As measured, bulk ZnTe (zincblende, F-43m) has a band gap of 2.28 eV (300 K).
Q: What does r2SCAN give for a (110) slab of zinc-blende ZnTe (13.1 Å thick)?
A: The computed minimum direct band gap is 2.159 eV.

When bulk NaSbO3 (ilmenite, R-3) is measured, the band gap is 3.6 eV.
Q: What does HSE06 give for a (11-20) slab of brizziite (NaSbO3) (10.7 Å thick)?
A: The computed minimum direct band gap is 3.817 eV.

Task: estimate the PBE result for an ultrathin sheet of Ge4H (bromine replacing the outermost hydrogen).
Answer: computed minimum direct band gap 0.239 eV

Q: What does HSE06@PBE give for the (101) surface of TlGaTe2 (I4/mcm) (10.5 Å film)?
A: The computed minimum direct band gap is 1.378 eV.